Simulation summary

Task: estimate the DFT (r2SCAN) result for the Ge-Nb pair (GeZr–NbZr) in monoclinic ZrO2 (charge +1) (remark: such values missed their lab check, which had only other elements).
Answer: initial-state ΔE_B(Zr 3d), defective minus perfect crystal, for a single atom 3.1 Å from the defect centre (lower signed value of 2 site types there) 0.07 eV, initial-state chemical shift of the zirconium 3d binding energy, referenced to the perfect lattice, for the atom with the higher value of 2 distinct kinds lying 3.1 Å from the centre of the defect 0.45 eV and Zr 3d initial-state CLS (binding-energy scale, perfect-crystal reference) of one atom at a distance of 4.4 Å from the defect centre 0.08 eV

Task: estimate the DFT (r2SCAN) result for Mg migration by the interstitial mechanism in TaC (Fm-3m).
Answer: Bader charge on Mg in the most stable configuration 1.55 e, magnetic moment of Mg in the lowest-energy state 0 μ_B, relaxation volume in the lowest-energy state 18.9 Å³, shortest Mg-C distance in the lowest-energy state 1.99 Å and shortest Mg-Ta distance in the lowest-energy state 2.34 Å

Task: estimate the RPBE//r2SCAN+rVV10 result for the etch step (*N)2(*NH)Ge(NH2) + HCl(g) → (*N)2(*NH)GeCl + NH3(g) (HCl replacing NH2; Ge in place of the reacting Si atom) on β-Si3N4(0001) slab capped with 6.0 NH2/nm² and 6.0 NH/nm² (1.50 nm² cell) (remark: not checked against measurements).
Answer: energy of the separated products relative to the separated reactants -0.69 eV, energy of the adsorbed products relative to the separated reactants -0.71 eV and desorption energy of the gas-phase product 0.01 eV

Q: What does PBEsol at r2SCAN's lattice give for P on Al's site in wurtzite AlN (P63mc) (charge 0, C3v symmetry, atom: the defect's P, with 3 N as neighbours)?
A: The Einstein wavenumber ν̃_E in the stiffest direction with the remaining atoms held fixed is 457 cm^-1.

Task: estimate the r2SCAN+rVV10 result for the band of the antisymmetric C-H stretch of CH3 bonded to Si (6 modes per cell) at the reacting site after the step SiMe3(NMe2) → SiMe3* + NMe2* on bare (110) surface of InP (1.5 nm² cell) (remark: the product may have lower forms).
Answer: intensity-weighted band center in the harmonic approximation 3084 cm^-1, anharmonic wavenumber estimated from a Morse potential 2955 cm^-1 and harmonic frequency of the deuterated isotopologue (D replacing H) 2281 cm^-1

Q: What does r2SCAN on HSE06 geometries give for Ca on Hf's site next to W on Hf's site in monoclinic HfO2 (P21/c) (charge -2, spin 1, about C1 symmetry, nucleus: O with 1 W at 1.97 Å, 1 Hf at 2.00 Å and 1 Ca at 2.34 Å, 1.97 Å from the atom with the most spin)?
A: The oxygen-17 quadrupole coupling constant (QCC) is -2.64 MHz and the local spin population from Voronoi analysis is 0.071 electrons.

Q: What does optB88-vdW//rev-vdW-DF2 give for the reaction Ir(EtCp)(cod)* → Ir(cod)* + (EtCp)* on Ir(211) precovered with 5.5 H per nm² (1.82 nm² cell, cod: 1,5-cyclooctadiene) (remark: the same calculation in rev-vdW-DF2 missed its lab check on clean surfaces' barriers; the barrier may be far too high, as the path may not begin at the reactant's lowest pose; any barrier to entering the layer is left out; DFT didn't follow the whole path)?
A: The apparent activation energy relative to the gas-phase reactant is -0.52 eV.

Task: estimate the DFT (r2SCAN) result for a Zn atom (bonded to 4 O; 3.68 Å from the defect) at interstitial H (charge -1; as H on metal; nearest metals Zn at 1.7 Å, In at 1.9 Å, Zn at 2.6 Å, In at 3.2 Å and In at 3.3 Å) in amorphous oxide with a metal composition of In:Ga:Zn = 5:1:3 (remark: not checked against measurements; a learned potential made the glass; usually not the lowest form at this charge; includes a lasting rearrangement of the glass; without the cell's charged background, about 0.2 eV higher per unit of positive charge; with the core hole its sign may differ).
Answer: initial-state Zn 1s binding energy relative to the average for zinc in the defect-free film -0.17 eV and initial-state ΔBE(Zn 1s) vs. the same atom without the defect -0.34 eV

Q: What does DFT (PBEsol) give for the band of the symmetric Si-O stretch of O bonded to C and Si (mixed with the symmetric Si-O stretch of O bonded to two Si; one mode per cell) at the reacting site after the step O-H* + SiPh(OMe)3 → O-SiPh(OMe)2* + MeOH on amorphous SiO2 surface model (OH coverage = 4.1 nm⁻²) (1.5 nm² cell) (remark: one small patch, and a learned potential made the glass; the product may have lower forms)?
A: The average length of the bonds undergoing the stretching vibration is 1.660 Å.

Task: estimate the r2SCAN+rVV10 result for a surface Mo atom (bonded to 2 O and 10 Mo, and to O of the adsorbate; 1.1 Å below the adsorbate-free surface's top heavy atom) beside reacted BuPO3H2 (split into C4H10O3P (on Mo) and H (on O)) on p(2×1)-O/Mo(110) (0.5 ML, threefold hollow) (coverage 0.55 per nm²) (remark: other products may be lower).
Answer: Mo-O bond length (min) 2.05 Å, d_max(Mo–O) 2.08 Å, minimum Mo–Mo bond length 2.62 Å, longest Mo-Mo bond distance 3.19 Å and substrate–adsorbate bond distance d(Mo–O) 2.25 Å

Q: What does rev-vdW-DF2 give for subsurface interstitial Cl under the Ru(10-11) surface (1.5 Cl atoms/nm², most stable site 2.15 to 4.3 Å deep) (remark: metastable, as a structure with a displaced host atom lies over 1 eV lower)?
A: The vertical position of Cl above the clean surface's outermost atoms is -3.05 Å, the distance from the chlorine atom to its nearest ruthenium neighbor is 2.17 Å and the q_Bader(Cl) is -0.56 e.

Task: estimate the HSE06 on r2SCAN geometries result for InSb:Cd (F-43m, N_Cd = 4.5×10²⁰ cm⁻³, 3.12% of In sites) (periodic array of neutral dopants, at the undoped r2SCAN+rVV10 lattice, no spin-orbit coupling) (remark: not checked against measurements).
Answer: zone-folding-corrected Fermi velocity ratio v_F(doped)/v_F(undoped band) 1, unfolded spectral weight at the Fermi level 97 %, relative Cd weight in the band's Fermi-surface states 1.3 % and site-projected band weight at the Fermi surface (replaced atom, before doping) 0.6 %

Task: estimate the RPBE result for a single Bi adatom at a close-packed step of Pt(100) (remark: the same calculation in r2SCAN+rVV10 missed its lab check on barriers).
Answer: migration barrier on the upper terrace, by hopping 0.937 eV, energy barrier for hops parallel to the step, at its lower edge 0.467 eV, activation energy for hopping down over the step edge, starting at the upper edge 1.006 eV, Ehrlich–Schwoebel barrier for hopping (step-descent saddle energy minus terrace saddle energy) 0.151 eV, interlayer diffusion barrier by the exchange (push-out) mechanism, from the upper step edge 1.242 eV and E_ES (exchange), descent saddle relative to terrace saddle 0.388 eV

Task: estimate the rev-vdW-DF2//r2SCAN+rVV10 result for the etch step *YF3 + *O + HF(g) + HF(g) → *YF3-F + *O-H + HF(g) (HF splitting its H-F bond over YF3 and O, with a second HF as the proton's relay) on bixbyite Y2O3(111) fluorinated to 9.3 F nm⁻² (1.94 nm² cell) (remark: not checked against measurements; a better way to the gas may need less; the surface has many forms, and lower ones may exist).
Answer: overall E_a (max. rise from any state to a later one, incl. desorption) 1.51 eV

Task: estimate the DFT-LDA result for BaTiO3 perovskite, 4 Ba replaced by K and 4 Ti replaced by Ta, 8 formula units (one quasi-random cell, stress-free) (remark: not checked against measurements).
Answer: energy with respect to 0.5 BaTiO3 + 0.5 KTaO3 in their perovskite phases 71.0 meV per formula unit

Q: What does TASK on r2SCAN+rVV10 geometries give for a shorted MIM capacitor with a wurtzite Al0.67Sc0.33N(0001) dielectric and Mo(110) electrodes (8 cation planes thick, ordered alloy with zigzag chains of the rarer cation, bcc Mo strained to fit the film, single domain, with Y in place of all the outermost cations at its top interface, polarized away from the top interface) (remark: the same calculation in HSE06 missed its lab check; carriers spilled into the film in r2SCAN+rVV10, so barriers and fields reflect a pinned band edge, not the interface)?
A: The Φ_n (P pointing away from the interface) is -0.39 eV, the Φ_n (P pointing toward the interface) is 1.94 eV, the φ_Bp at the interface where P points from the electrode into the film is 4.43 eV and the hole barrier height for polarization directed toward the interface is 2.10 eV.

Task: estimate the r2SCAN+rVV10 result for the etch step *GaF + HF(g) → *GaF-F + H (on 1 N) (HF splitting its H-F bond) on GaN(10-10), with one F on each top Ga and one H on each top N (0.99 nm² cell) (remark: the saddle covers only a later part of the step; charges from the smooth valence density).
Answer: Bader effective charge of the reacting N atom at the reaction's saddle point -1.65 e, Bader effective charge of the reacting Ga atom at the reaction's saddle point 1.81 e, Bader effective charge of the reacting F atom at the reaction's saddle point -0.73 e and Bader effective charge of the reacting H atom at the reaction's saddle point 0.62 e

Task: estimate the hybrid DFT (HSE06) result for the N-Se pair (NSi–SeSi) in Si (in its lowest form at each charge).
Answer: formation energy change ΔE_form of the defect in charge state 0 for a -1.5% hydrostatic change in cell volume -173 meV, formation energy change ΔE_form of the defect in charge state 0 for a +1.5% hydrostatic change in cell volume 162 meV, ΔE_form (-1% strain, uniaxial stress ∥ [110], q = 0, most stable orientation) -146 meV and ΔE_form (+1% strain, uniaxial stress ∥ [110], q = 0, most stable orientation) -7 meV

Task: estimate the r2SCAN+rVV10 result for (Hf, C)-codoped zb-AlN (Hf on 2.08% of cation sites, C on 2.08% of anion sites) (stress-free, one quasi-random Al47HfCN47 cell).
Answer: Al effective coordination number 4.0, average bond distance of Al to its bonded neighbors 1.895 Å, Hf effective coordination number 4.0, average bond distance of Hf to its bonded neighbors 2.038 Å, N effective coordination number 4.0 and average bond distance of N to its bonded neighbors 1.896 Å

Q: What does ωB97M-V/C-PCM//B3LYP-D4 give for Si–N bond cleavage in SiF3-N(CH3)SiH3 (a cluster model of SiCN) by HF together with H3O⁺ in aqueous solution (3 further explicit waters, etchant at 1 mol/L, its parts already together, associative path) (remark: this method missed its lab check; in ωB97M-V/SMD it lies below a neighboring minimum, so is no barrier from that side)?
A: The free energy of the hydrogen-transfer transition state TS2 with respect to the isolated reactants at 25 °C is 50.0 kJ mol⁻¹.

Q: What does B3LYP-D4/C-PCM give for the intermediate in the aqueous oxidation of the Si-H bond of SiH3-H by ClO⁻ (3 further explicit waters, etchant at 1 mol/L, multistep oxidation; at this point: adduct)?
A: The distance between the central Si and the leaving H is 1.494 Å, the Si–O distance to the incoming group is 2.091 Å and the bond angle between the newly attached and departing groups is 77 degrees.

Q: What does BEEF-vdW on rescaled rev-vdW-DF2 geometries give for atomic O adsorbed as a layer on the Ni- and Si-terminated (010) face of NiSi (axes b < a < c, 5.2 O atoms/nm²) (remark: the same calculation in rev-vdW-DF2 missed its lab check on pure metals)?
A: The mean adsorption energy per O atom, O taken from gaseous H2O minus H2, negative if exothermic is -1.16 eV.

Q: What does DFT (r2SCAN) give for Zn2SnO4 (P4122) with 12.5% Sb substitution for Zn (3.1×10²¹ cm⁻³) (periodic array of neutral dopants, site beside 4 O, at the undoped r2SCAN lattice, site symmetry 2) (remark: not checked against measurements)?
A: The relative c-axis expansion expected on cell optimization is 2.037 %, the stress-free strain perpendicular to c is 1.449 %, the Δa/a per unit doping concentration is 5.33 Å³ and the computed E_g(strained) − E_g(unstrained) for the dopant-induced lattice strain alone is -0.217 eV.

Q: What does HSE06 on r2SCAN geometries give for an O atom (bonded to 2 Ga and 1 Zn; 3.22 Å from the defect) at interstitial H (charge -1; as a hydroxyl; nearest metals Ga at 2.5 Å, Ga at 2.8 Å, Ga at 2.8 Å, Ga at 2.8 Å and Zn at 3.2 Å) in amorphous Ga-Zn oxide (Ga:Zn = 5:1) (remark: such values missed their lab check; a learned potential made the glass; metals trap two of the electrons)?
A: The ¹⁷O QCC (C_Q) is 4.54 MHz.